Calculated properties

formula; case; functional; remark; result
the gas-phase protolysis Zn(CH3)2 + HI → Zn(CH3)I + CH4; -; PW6B95-D3(BJ)//ωB97X-D3(BJ); the same calculation in ωB97M-V missed its lab check on activation energies; enthalpy of activation at 298 K (singlet pathway, from separated reactants) 25.9 kJ/mol
a-SiO2 with 4.1 surface OH sites per nm²; band of the antisymmetric C-H stretch of CH3 bonded to Si (6 modes per cell) at the reacting site after the step O-H* + SiMe3Cl → O-SiMe3* + HCl, simulation cell of 1.5 nm²; r2SCAN+rVV10; "not checked against measurements; one small patch, and a learned potential made the glass; the product may have lower forms"; infrared band strength per cell for out-of-plane polarisation 13 km/mol
pristine Cu(111); "RuO4 adsorbed on a full inhibitor layer of benzotriazole (bound by benzotriazole → C6H4N3* + ½ H2; 4.7 per nm²), less one molecule per cell,, at a gas pressure of 10 Pa, in a 1.48 nm² simulation cell"; transition-state theory on optB88-vdW//r2SCAN+rVV10; "not checked against measurements; it binds more strongly between the inhibitors; the adsorbed precursor is ionized, so this holds only at about one per cell; with estimated vibrations"; log10 of the equilibrium fractional coverage by the intact molecule at 250 °C, ignoring reactions -5.8
Langmuir–Hinshelwood step RuCl4* + SiI3* → RuCl3* + SiClI3* on the mixed Ru–Si termination of RuSi(110) (structure type CsCl); -; harmonic transition-state theory on optB88-vdW//rev-vdW-DF2; "the same calculation in rev-vdW-DF2 missed its lab check on barriers; the path may rise further; only an estimate, as no saddle converged; further bonds break past the saddle"; "log10(kf/s⁻¹) at 200 °C, per site at unit coverages 0.7; log10(kf/s⁻¹) at 300 °C, per site at unit coverages 2.9; log10(kf/s⁻¹) at 400 °C, per site at unit coverages 4.5; log10(k_rev/s⁻¹) at 300 °C, per site at unit coverages 12.8"